Simulation summary

amorphous oxide of Ga and Zn in the atomic ratio 1:1, Ga atom (bonded to 4 O at 1.79 to 1.88 Å), defect-free, quenched sample 6 by LAK on r2SCAN geometries (remark: such values missed their lab check; a learned potential made the glass) => ⁷¹Ga quadrupolar coupling constant C_Q -19.7 MHz
hexagonal pentatitanium trisilicide (Ti₅Si₃) (P6₃/mcm, #193), Mn5Si3-type structure, in tension along [2-1-10], other stresses relaxed by GGA-PBEsol => true stress at 15% elongation 25.8 GPa, true stress at 17.5% elongation 27.8 GPa, true stress at 20% elongation 28.7 GPa, true stress at 22.5% elongation 28.2 GPa, true stress at 25% elongation 25.8 GPa
c-boron nitride, (Hᵢ + Mg_B) complex, in its lowest form at each charge by HSE (remark: not checked against measurements) => ε(0/2−) − E_v 4.82 eV, pressure coefficient of ε(0/-2) − E_V 8 meV/GPa, pressure dependence of the (0/-2) level depth below E_C, d(E_C − E_T)/dP -5 meV/GPa
Na adatom on clean anatase-TiO₂(101), single-adatom limit by transition-state theory on PBEsol with r2SCAN+rVV10's prefactor (remark: the same calculation in r2SCAN+rVV10 missed its lab check on barriers) => hop frequency per pathway in the easiest direction at 25 °C 660 s⁻¹, hop frequency per pathway in the easiest direction at 100 °C 60000 s⁻¹, hop frequency per pathway in the easiest direction at 250 °C 1e+07 s⁻¹, hop frequency per pathway in the easiest direction at 400 °C 1.8e+08 s⁻¹
gas-phase dissociation PtF(acac)⁺ → PtF + acac⁺ (rearranged), acac: acetylacetonato by ωB97M-V//ωB97X-D3(BJ) (remark: not checked against measurements; far from the other functionals) => dissociation energy at 0 K 3.42 eV
gaseous AsOF3, name: trifluorooxoarsenic by G0W0@ωB97X-D3(BJ)//ωB97X-D3(BJ) => negative of the energy of occupied level 1 relative to vacuum, counted from the highest, degenerate levels grouped 13.2 eV, negative of the energy of occupied level 2 relative to vacuum, counted from the highest, degenerate levels grouped 15.4 eV, negative of the energy of occupied level 3 relative to vacuum, counted from the highest, degenerate levels grouped 16.9 eV, negative of the energy of occupied level 4 relative to vacuum, counted from the highest, degenerate levels grouped 17.7 eV, negative of the energy of occupied level 5 relative to vacuum, counted from the highest, degenerate levels grouped 18.5 eV, negative of the energy of occupied level 6 relative to vacuum, counted from the highest, degenerate levels grouped 19.6 eV
antiparallel 2L CdI₂ at the AbC AcB → AbC BaC sliding midpoint, sites lettered from the bottom, anions in capitals by optB86b-vdW (remark: not checked against measurements; sensitive to the choice of valence shells) => E_tot − E_tot(AbC AcB stacking) 17.71 meV per unit cell, perpendicular distance between facing atomic planes of neighbouring layers 3.550 Å
reaction MoOCl4(g) + 4 SiH2I2(g) → MoSi2(s) + SiCl4(g) + SiI2(g) + H2O(g) + 6 HI(g) by ωB97M(2) with measured sublimation enthalpies and rev-vdW-DF2's formation energy of the solid (remark: the same calculation in ωB97M-V missed its lab check) => enthalpy of reaction at 298 K 0.04 eV
gas-phase reaction SiF₄ + PH₃ → PH₂SiF₃ + HF by ωB97X-D3(BJ) => distance between the Si and F atoms of the reacting bond in the first reactant 1.57 Å, Mayer bond index for the Si-F bond that reacts in the first reactant 1.20, Hirshfeld atomic charge on silicon in reactant 1 0.69 e, H–P interatomic distance for the bond undergoing reaction in the second reactant 1.42 Å, Mayer bond order in reactant 2 of the H–P bond involved in the reaction 0.98
cubic IrAl (Pm3̄m, #221), vacancy-mediated migration of sodium, on Ir's site, paired with a vacancy of Ir by PBEsol on r2SCAN geometries (remark: not checked against measurements; an upper bound; activation energies built on it missed their lab check) => barrier to long-range 3D migration 4.88 eV, highest saddle-point energy for solute jumps, relative to the most stable solute–vacancy pair 1.86 eV
dissociation of adsorbed Si₂H₆ into adsorbed SiH₃SiH₂ and adsorbed H on Ni-terminated δ-Ni₂Si(100), axes ordered b < a < c, at a CH₂CHCH₂ precoverage of 2.9 nm⁻², 1.05 nm² cell by harmonic transition-state theory on r2SCAN+rVV10//rev-vdW-DF2 (remark: the same calculation in rev-vdW-DF2 missed its lab check on clean surfaces' barriers; the layer rearranges into a higher form than its reference, and a lower one may exist) => log10 of the unblocked reaction probability per gas-surface encounter at 300 °C (no blocking by the layer) 0.0
monoclinic ZrO₂(1̄11) surface, hydroxylated to 2.3 terminal OH nm⁻² and 2.3 bridging OH nm⁻², with 2.3 H₂O nm⁻², reaction O-H* + Ti(OiPr)4 → O-Ti(OiPr)3* + iPrOH (first ligand exchange), 1.33 nm² cell by HSE06-D3(BJ)//r2SCAN+rVV10 (remark: not checked against measurements) => E_ads before reaction (negative = bound) -2.72 eV, reaction energy with both reactants and products at infinite separation -1.17 eV, reaction energy for the lowest-energy site found, between separated reactants and separated products -2.44 eV, reaction energy from separated reactants to adsorbed products, before desorption -2.02 eV, desorption energy of the gaseous product 0.85 eV
baddeleyite-type hafnium(IV) oxide, (In_Hf + F_O) complex, on the O site with 3 Hf neighbours at a mean 2.08 Å, net spin 1 μB at charge -1 and 0 μB at charge -2 by HSE (remark: one charge is never the lowest (negative U); it has rearranged away from the named sites; one vibration describes it poorly; the host also self-traps holes; such barriers missed their lab check, and real ones can be far lower) => classical barrier for hole capture at charge state -2 (configuration-coordinate diagram) 2.25 eV
amorphous oxide of Ga and Zn in the atomic ratio 1:5, O atom (bonded to 4 Zn at 1.90 to 1.97 Å), defect-free, quenched sample 5 by LAK on r2SCAN geometries (remark: such values missed their lab check; a learned potential made the glass) => ¹⁷O quadrupolar coupling constant C_Q -1.54 MHz
acidic hydrolysis of Si(C₂H₅)(CH₃)₂-OSiH₃ at the Si-O bond by H₃O⁺ in water (cluster model of a silylated oxide or low-k film), 3 further explicit waters, etchant at 1 mol/L, direct path with no adduct by r2SCAN-D4/SMD//B3LYP-D4 (remark: this method missed its lab check; the change with temperature is unreliable; probably too high, as the hydronium must stay beside the bond) => common logarithm of the transition-state theory (TST) rate per bond per second in 1 molar etchant at 80 °C -4.3, common logarithm of the transition-state theory (TST) rate per bond per second in 1 molar etchant at 160 °C -2.7
gaseous IrF3(OH), name: trifluoro(hydroxo)iridium by G0W0@ωB97X-D3(BJ)//ωB97X-D3(BJ) (remark: not checked against measurements) => negative of the energy of occupied level 13 relative to vacuum, counted from the highest, degenerate levels grouped 16.0 eV, negative of the energy of occupied level 14 relative to vacuum, counted from the highest, degenerate levels grouped 16.1 eV, negative of the energy of occupied level 15 relative to vacuum, counted from the highest, degenerate levels grouped 16.7 eV, negative of the energy of occupied level 16 relative to vacuum, counted from the highest, degenerate levels grouped 16.8 eV, negative of the energy of occupied level 17 relative to vacuum, counted from the highest, degenerate levels grouped 17.4 eV, negative of the energy of occupied level 18 relative to vacuum, counted from the highest, degenerate levels grouped 18.3 eV
gas-phase dissociative electron attachment e⁻ + Co(CO)2(NO)(NMe3) → Co(CO)2(NMe3) + NO⁻ by r2SCAN-D4//ωB97X-D3(BJ) (remark: not checked against measurements) => thermochemical threshold at 0 K 2.30 eV
amorphous oxide of In and Ga in the atomic ratio 1:1, Ga atom (bonded to 5 O at 1.84 to 2.04 Å), defect-free, quenched sample 7 by LAK on r2SCAN geometries (remark: such values missed their lab check; a learned potential made the glass) => ⁷¹Ga quadrupolar coupling constant C_Q 7.5 MHz
gas-phase reaction WCl₅ + H₂O₂ → W(OOH)Cl₄ + HCl by ωB97X-D3(BJ) => doublet TS entropy relative to isolated reactants (T = 298 K, p = 1 bar) -162.7 J/(mol K), ΔE_ZPE (doublet TS minus separated reactants) -8.6 kJ mol⁻¹
Er-doped polar orthorhombic ZrO₂ (Pca2₁) with Er on 6.25% of cation sites and charge-compensating vacancies on 1.56% of O sites, (111) film at +2% biaxial strain, one quasi-random Zr30Er2O63 cell, uniform polarization reversal with oxygen crossing the cation planes, through Pbcm by r2SCAN+rVV10 (remark: this method missed its lab check; real films switch at far lower fields) => intrinsic coercive field for forward switching, from the steepest slope of the energy path 16.5 MV/cm, backward-switching intrinsic E_c, from the steepest gradient of the energy–polarization path 15.4 MV/cm
CH₃I* dissociation to CH₃* and I* on C54-phase TiSi₂(131) with mixed Si/Ti termination (indexed with a < b < c) by r2SCAN+rVV10//rev-vdW-DF2 (remark: the same calculation in rev-vdW-DF2 missed its lab check) => activation energy (E_a) relative to the adsorbed reactant state 0.45 eV, E_TS − E(gas-phase reactant) -0.69 eV
β-gallium sesquioxide (C2/m, #12), (S_O + In_Ga) complex, charge +1, spin 1/2, on the O site with 3 Ga at a mean 1.91 Å and the Ga site with 6 O at a mean 2.00 Å, about C1 symmetry, nucleus: O with 3 Ga at 1.89 to 2.09 Å, 2.39 Å from the atom with the most spin by r2SCAN on HSE06 geometries (remark: this charge is never the stable one; the sign means little, as η is near 1) => ¹⁷O quadrupolar coupling constant C_Q 4.15 MHz
surface reaction H₂O₂_ads → OOH_ads + H_ads on Ir(111) with 7.8 × 10¹⁴ cm⁻² of preadsorbed Cl, 1.03 nm² cell by rev-vdW-DF2 (remark: the layer rearranges into a higher form than its reference, and a lower one may exist; the search may have missed a lower arrangement of the layer; a reactant or product has no intact minimum) => length of the breaking O-H bond in the transition state 1.50 Å, magnitude of the TS imaginary frequency with the slab atoms held fixed 329 cm-1, q_Bader(ads) at the TS -0.15 e, ZPE difference between transition state and initial state -0.17 eV
unmodified niobium (110), ordered monolayer of the amine C4H11N (R-NH2 → RNH2*, R = butyl) by rev-vdW-DF2 (remark: not checked against measurements; a small difference, which magnifies errors) => ΔE per added molecule (3.72 → 4.34 molecules/nm², ΔE < 0 favorable) -1.2 eV, ΔE per added molecule (4.34 → 5.21 molecules/nm², ΔE < 0 favorable) -0.5 eV